Formula; Symmetry; Method; Result
ZnGa2Se2S2; #5; HSE06; "calculated least direct gap 2.74 eV; calculated band gap with spin-orbit coupling 2.68 eV"
calcium palladium tin oxide (Ca23PdSn4O32); #65; r²SCANh; formation energy -2.86 eV/atom
scandium gallium silicide (Sc2GaSi2); #127; r2SCAN; formation energy -0.68 eV/atom
rubidium titanium nitride (RbTi2N3); #36; r²SCANh; volume 14.8 Å³/atom